Calculated properties

r²SCAN predicts that Mn_Ru at the Σ3 (112)[11̄0] STGB in CsCl-type RuAl (substituting on the most open Ru site, one solute atom per 0.87 nm²) (remark: not checked against measurements; the host has moments that may be an artifact) has an E_seg relative to a substitutional site in bulk RuAl (negative if bound) of 0.10 eV.